Calculated properties

Calculations on the Os<sub>C</sub> defect in C (Fd-3m, cubic) (charge +1, spin 1/2, about D2d symmetry, nucleus: C with 4 C at 1.54 to 1.56 Å, 2.97 Å from the atom with the most spin, mean of 8 alike) with DD-PBE0 on HSE06 geometries yield an isotropic ¹³C hyperfine coupling a of -1.30 MHz, an axial ¹³C hyperfine coupling b (A∥ = a + 2b) of 0.61 MHz and a net spin on the atom (in its Voronoi cell) of -0.001 electrons.
Calculations on the V<sub>Sc</sub> defect in bixbyite Sc<sub>2</sub>O<sub>3</sub> (on the Sc site with 6 O neighbours at a mean 2.12 Å, net spin 0 μB at charge -1 and 1 μB at charge -2, in a metastable form at charge -2) with HISS + one-dimensional multiphonon theory with HSE06 coupling (remark: one charge is never the lowest (negative U); a lower electronic state was found; the carrier changes its orbital on the way; one vibration describes it poorly; from an extrapolated curve; such values missed their lab check badly, and real capture can be far faster) yield a direct multiphonon capture cross-section at 300 K (electron capture at charge -1) of 4.8e-20 cm².
With HSE06-D3//r2SCAN+rVV10, we obtain for adsorption system of H<sub>2</sub> on hydroxylated Y<sub>2</sub>O<sub>3</sub>(111) (bixbyite), 3.1 bridging OH nm^-2 (coverage 0.52 per nm², intact) (remark: not checked against measurements) an adsorption energy (negative if bound) of -0.15 eV.
With HSE06-D3(BJ)//r2SCAN+rVV10 with a ωB97M-V cluster correction, we obtain for the etch step (*Si)3CH + HF(g) → (*Si)3CF + H2(g) (HF replacing H) on 4H-SiC(000-1) with a single hydrogen atom chemisorbed on each first-layer C atom (0.98 nm² cell) (remark: r2SCAN+rVV10 missed its lab check on barriers; on the hexagonally stacked one of this polytype's two terraces) an activation barrier (from the adsorbed state) of 4.34 eV, a transition-state energy (relative to the separated reactants) of 4.16 eV and a reverse barrier (from the adsorbed products) of 2.75 eV.
With rev-vdW-DF2, we obtain for a 6-atom Pt cluster on CH<sub>3</sub>-terminated Si(111), with one CH<sub>3</sub> per top-layer Si atom (lowest form found, unreacted with the surface) (remark: the same calculation in r2SCAN+rVV10 missed its lab check; includes a change of depth between the clusters; a larger cell may hold a lower, longer shape; rests on an intact structure that is metastable against reacting with the surface) an energy to split into adsorbed clusters of 3 and 3 atoms of 1.65 eV.
With HSE06 on r2SCAN geometries, we obtain for the recoil ejection of OH from the surface of hydroxylated monoclinic HfO<sub>2</sub>(-111) with 2.3 terminal OH and 2.3 bridging OH per nm² (kick along the outward normal to the group OH as a whole, which has 2 O-Hf bonds to the surface and whose O lies 1.22 Å below the highest atom, 1.31 nm² cell at 0 K) (remark: not checked against measurements) a frozen-atom removal energy (to take neutral OH far away with every atom frozen) of 6.63 eV.
With optB88-vdW on rev-vdW-DF2 geometries, we obtain for an ordered monolayer of the sulfonic acid C4H10O3S (R-SO3H → RSO3* + H*, R = butyl, H* on a surface anion) on bare tetragonal SrTiO3(001), TiO2-ended (remark: not checked against measurements; a small difference, which magnifies errors) a reaction energy per added molecule (on going from 2.20 to 3.30 per nm², negative if favourable) of -3.4 eV and a reaction energy per added molecule (on going from 3.30 to 4.95 per nm², negative if favourable) of -1.1 eV.
With r2SCAN+rVV10, we obtain for the etch step (*N)3Si(NH2) + HF(g) + NH3(g) → (*N)2SiF(NH2) + *NH + NH3(g) (HF breaking the Si-N back bond, with NH3 as the proton's relay) on amorphous Si<sub>3</sub>N<sub>4</sub> surface terminated with 4.3 NH<sub>2</sub> and 4.3 NH per nm² (at the Si that starts bonded to N at 1.73, N at 1.73, N at 1.79 and N at 1.79 Å, whose 1.79 Å bond breaks, 1.16 nm² cell) (remark: one patch of a glass that a learned potential made; one site of one small amorphous model; other bonds change too; the saddle covers only a later part of the step; the surface is metastable, as it has a lower form) a zero-point correction to the activation barrier (from the adsorbed state) of 0.01 eV and a zero-point correction to the transition-state energy (relative to the separated reactants) of 0.17 eV.
Calculations on Si on Zr's site in a stack of amorphous ZrO<sub>2</sub> between TiN(001) electrodes with 5.2 more O per nm² (2.5 Å from the electrode's outer plane at interface 1, at a site bonded to 1 N + 6 O, 8.6×10¹³ per cm²) with PBEsol (remark: one site in one model; includes a wider rearrangement of the stack; not checked against measurements) yield a formation energy at the electrode's Fermi level (against Si and hcp Zr) of 2.80 eV.
Calculations on HfO<sub>2</sub> (polar orthorhombic Pca2₁) doped with Sc on 12.5% of the cation sublattice and charge-balanced by vacancies on 3.12% of O sites (clamped to the polar phase's (001) plane at -2% biaxial strain, in its own lowest orientation, one quasi-random Hf28Sc4O62 cell) with r2SCAN+rVV10 (remark: not checked against measurements) yield an energy relative to the polar Pca21 film of -24.9 meV per formula unit.
With RPBE, we obtain for the N<sub>S</sub>-N<sub>S</sub> associate in 2H-MoS<sub>2</sub> (2H polytype, at the measured lattice, charge 0, D3h symmetry) (remark: the structure may be metastable in r2SCAN) a bond length N-N (at the defect) of 1.542 Å.
Calculations on a shorted capacitor of polar (Pca21) Hf0.5Zr0.5O2 (001) between Mo(110) electrodes (8 cation planes thick, ordered alloy, bcc Mo strained to fit the film, abrupt single-domain model, polarization counted from cubic fluorite, polarized from bottom to top, with one added O atom between cation planes 7 and 8 from the bottom, one per 79 Å², neutral cell, planes counted from the interface that the polarization points away from) with r2SCAN+rVV10 (remark: not checked against measurements; the defect may be spread over several sites) yield a density of states at the Fermi level in cation plane 1 of 0.093 per eV per cation, a density of states at the Fermi level in cation plane 2 of 0.0049 per eV per cation, a density of states at the Fermi level in cation plane 3 of 0.00027 per eV per cation, a density of states at the Fermi level in cation plane 4 of 2.3e-05 per eV per cation, a density of states at the Fermi level in cation plane 5 of 5e-05 per eV per cation and a density of states at the Fermi level in cation plane 6 of 0.00067 per eV per cation.
With HSE06, we obtain for the V<sub>In</sub>-Te<sub>As</sub> associate in CuAu-I ordered In<sub>0.5</sub>Ga<sub>0.5</sub>As (an ordered alloy, in its lowest form at each charge) (remark: it may have changed its form; not checked against measurements) a change in formation energy at +2% biaxial strain in the (001) plane (charge -1, Fermi level at the valence band top) of 187 meV.
Calculations on thermal ALD of Pt on Pt(111) using Pt(CH<sub>2</sub>CHCH<sub>2</sub>)<sub>2</sub> and HCHO (doses: 10 Pa for 2 s then 100 Pa for 10 s, with 5 s purges) with a mean-field microkinetic model on optB88-vdW//rev-vdW-DF2 (worse than guessing on published processes) (remark: this model missed its lab check; the precursor already loosens a ligand as it lands; the model has no sink for the precursor's carbon, so any that stays limits growth; unlimited, CVD-like growth from an endless supply of gas, with solid C favoured) yield a net Pt growth per cycle (100 °C) of 94 atoms/nm², a net Pt growth per cycle (200 °C) of 11000 atoms/nm², a net Pt growth per cycle (300 °C) of 14 atoms/nm² and a net Pt growth per cycle (400 °C) of 78 atoms/nm².
Calculations on the reaction Y* + 3 F* + Al(CH3)3(g) → YF2(CH3)(g) + AlF(CH3)2(g) at the added Y atom (originally bonded to 6 F) on YF<sub>3</sub> (010) with one YF<sub>3</sub> unit added (1.66 nm² cell) with ωB97M-V//r2SCAN+rVV10 (remark: r2SCAN+rVV10 missed its lab check on which materials etch) yield an overall reaction energy per atom removed of 3.99 eV.
Calculations on the gas-phase dissociation GaCl2(iPr-amd)⁻ → GaCl(iPr-amd)⁻ + Cl (iPr-amd: N,N'-diisopropylacetamidinato) with ωB97M-V//ωB97X-D3(BJ) (remark: not checked against measurements) yield a dissociation energy at 0 K of 2.97 eV.
Calculations on interstitial H in amorphous Sn-Zn oxide (Sn:Zn = 1:1) (charge +1, as a hydroxyl whose O is bonded to Sn at 2.10 Å, Sn at 2.11 Å, with the next O 2.09 Å from H) with r2SCAN (remark: a learned potential made the glass; this method's wavenumbers just missed their lab check) yield a harmonic O-H stretch wavenumber of 3553 cm-1, a O-H bond length of 0.976 Å and a Bader charge of H of 0.64 e.
Calculations on the reaction Zr(MeCp)2(CH3)* → Zr(MeCp)2* + CH3* on Si-terminated ZrSi2(021) (axes c < a < b) with rev-vdW-DF2 (remark: the barrier may be too low, as DFT didn't follow the whole path) yield a Zr-C distance in the transition state (breaking bond) of 3.42 Å, a magnitude of the transition state's imaginary frequency (rigid slab) of 74 cm-1, a net Bader charge on the adsorbate in the transition state of 0.01 e and a zero-point correction to the forward barrier of -0.03 eV.
With HSE06 on r2SCAN geometries, we obtain for the metal atom (of those within 4 Å) whose 1s level changes most at an O vacancy (charge +2) in amorphous In-Ga-Zn oxide (In:Ga:Zn = 3:1:2) (remark: such values missed their lab check; a learned potential made the glass; some sites include a lasting rearrangement of the glass) a size of the quadrupole coupling C_Q of ⁶⁷Zn (mean over 12 sites where that is Zn) of 34.7 MHz, a size of the quadrupole coupling C_Q of ⁶⁷Zn (lowest of 12 sites where that is Zn) of 14.3 MHz, a size of the quadrupole coupling C_Q of ⁶⁷Zn (highest of 12 sites where that is Zn) of 55.0 MHz, a scatter (1σ) of the size of the quadrupole coupling C_Q of ⁶⁷Zn (over 12 sites where that is Zn) of 15.1 MHz and a size of the quadrupole coupling C_Q of ⁶⁷Zn (mean over the 6 sites where it's bonded to 4 O) of 25.9 MHz.
Calculations on gaseous Lu(diglyme)(hfac)3 (from the crystal with space group Pna21, 4 formula units per primitive cell, hypothetical packing copied from the Tb analogue) with rev-vdW-DF2 yield a dipole moment of 8.02 D and a mean Lu-O bond length of 2.360 Å.
With rev-vdW-DF2, we obtain for the reaction Rh(MeCp)* + O* → Rh(cyclo[C(CH2)CHCHCHCH])* + OH* on Rh(100) (remark: this method missed its lab check; a ligand is bound by another atom than usual; an adsorbate's ring lies on the surface, and has nearly left its metal; the barrier may be far too high, as the path may not begin at the reactant's lowest pose) an activation barrier from the separately adsorbed reactants of 1.10 eV.
Calculations on (CH3)2NNH2 adsorbed on the (0001) surface of ruthenium precovered with 1.3 cod per nm² (1.59 nm² cell, cod: 1,5-cyclooctadiene) with rev-vdW-DF2 (remark: this method missed its lab check on clean surfaces) yield an adsorption energy (negative if bound) of -1.42 eV.
With PBEsol on rescaled r2SCAN geometries, we obtain for an extra O atom in amorphous Ti35Si22N43 (in one cell, at the highest saddle of the easiest endless path, with nearby atoms Si 1.70, Ti 1.98, Ti 2.09 Å away, without zero-point energy) (remark: not checked against measurements; a site's energy may be too low, if the glass itself settled; a cell of the glass isn't fully settled; the settled glass's own saddles weren't calculated, which makes the barrier unsure; a most stable site has a host atom moved to another place, and a lower one may have been missed; for H in metallic glasses such barriers are mostly above the measured ones; a learned potential made the glass) an activation energy of diffusion of 2.44 eV.
Calculations on CCHCC(ads) → CCHC(ads) + C(ads) on HfSi(210) with Si termination, indexed with axes b < c < a with harmonic transition-state theory on optB88-vdW//rev-vdW-DF2 (remark: the same calculation in rev-vdW-DF2 missed its lab check on barriers) yield a log10 of the forward rate constant in s⁻¹ (200 °C) of 0.1, a log10 of the forward rate constant in s⁻¹ (300 °C) of 2.4 and a log10 of the forward rate constant in s⁻¹ (400 °C) of 4.0.
With r2SCAN with HSE06 band edges, we obtain for the Cd<sub>Be</sub> defect in wurtzite BeO (in the growth that favours it most, with chemical potentials relative to the elements of -1.42 eV for Cd and -4.85 eV for Be) (remark: not converged with the cell's size; not checked against measurements) a formation energy with Fermi level at valence band top (charge 0) of 3.19 eV, a formation energy with Fermi level at valence band top (charge -1) of 11.29 eV, a formation energy with Fermi level at valence band top (charge -2) of 19.54 eV and a formation energy with Fermi level in mid gap of 3.19 eV.
With HISS, we obtain for fluorine on the nitrogen site near the interface of Si<sub>3</sub>N<sub>4</sub> on polar-face GaN (6.1 Å into the GaN from interface 1, the Ga face, (0001), of GaN against Si3N4) (remark: one site in one model; a metastable level in HSE06; the same calculation in HSE06 missed its lab check) a transition level above valence band of GaN (+2/+1) of 3.34 eV and a transition level above valence band of GaN (+1/0) of 2.77 eV.
Calculations on the reaction Sb(CH3)3(g) → Sb(CH3)2* + CH3* (dissociative adsorption; Sb(CH3)2 goes to the Ga atom and CH3 to the As atom) at two bonded surface atoms (bare Ga and bare As) on bare A face of GaAs(111) reconstructed with 2×2 periodicity (1.66 nm² cell) with transition-state theory on r2SCAN+rVV10 (remark: this method missed its lab check on barriers; a structure isn't fully relaxed) yield a log10 of the rate of crossing the barrier in s⁻¹ (from the gas at 1 Torr, per free site, 400 °C) of -11.9, a log10 of the rate of crossing the barrier in s⁻¹ (from the gas at 1 Torr, per free site, 550 °C) of -9.4, a log10 of the rate of crossing the barrier in s⁻¹ (from the gas at 1 Torr, per free site, 700 °C) of -7.6, a log10 of the rate constant of crossing the barrier in s⁻¹ (from the adsorbed state, 400 °C) of -5.7, a log10 of the rate constant of crossing the barrier in s⁻¹ (from the adsorbed state, 550 °C) of -2.3 and a log10 of the rate constant of crossing the barrier in s⁻¹ (from the adsorbed state, 700 °C) of 0.1.
With RPBE on rev-vdW-DF2 geometries, we obtain for single Hf atom on free-standing monolayer 1H-TaS<sub>2</sub> with one S of the top layer substituted by O (remark: not checked against measurements) a barrier to pass through the sheet from where it lands (from above) of 2.88 eV and a barrier to pass through the sheet from where it lands (from below) of 2.51 eV.
With r2SCAN with semicore states, we obtain for an In atom (bonded to 6 O at 2.15 to 2.30 Å) in amorphous InZnO_x (In/Zn = 1/2) (defect-free, quenched sample 3) (remark: such values missed their lab check, which had only other elements; a learned potential made the glass) a quadrupole coupling C_Q of ¹¹⁵In of 111 MHz.
With RPBE//r2SCAN+rVV10, we obtain for the reaction O-SiHCl2* + OH → O-SiCl2* + H2O (hydrogen abstraction by a radical; following O-H* + SiHCl3 → O-SiHCl2* + HCl; the grafted Si is bonded to one O of the surface) on OH-terminated α-cristobalite SiO<sub>2</sub>(101) with 4.9 OH nm⁻² as single silanols (1.63 nm² cell) (remark: not checked against measurements; a higher saddle may lie on the way; depends by tenths of an eV on whether the radical is hydrogen-bonded; depends on whether the radical takes a hydrogen bond; the saddle covers only a later part of the step) an activation barrier (from the start of the path) of 0.98 eV and a transition-state energy (relative to the separated reactants) of -0.34 eV.
Calculations on a vacuum-separated ZrO<sub>2</sub> (111) slab containing 6 cation planes and constructed from the non-centrosymmetric orthorhombic structure (space group Pca2_1) (polar axis c, with 1 × (OH⁻ added on the positive face and H⁺ added on the negative face), doped with 2 Al for Zr and 1 O vacancy per 46 Å² cell, dopants in the outermost cation layer at the polarization's negative face) with r2SCAN on r2SCAN+rVV10 geometries (remark: not checked against measurements; includes a lasting rearrangement of the host) yield a solution energy (taking up corundum and giving off monoclinic ZrO2) of 0.654 eV per Al.
With DD-PBE0 + transition-state theory with r2SCAN prefactors, we obtain for a V_O filled by two H in amorphous Ga<sub>2</sub>O<sub>3</sub> (mean over sites) (remark: a learned potential made the glass; not checked against measurements) a log10 of the lowest-barrier hop's rate per second (charge 0, from two H on metals to one H on metal and a hydroxyl, at 100 °C) of -4.2, a log10 of the lowest-barrier hop's rate per second (charge 0, from two H on metals to one H on metal and a hydroxyl, at 250 °C) of 0.8 and a log10 of the lowest-barrier hop's rate per second (charge 0, from two H on metals to one H on metal and a hydroxyl, at 400 °C) of 3.6.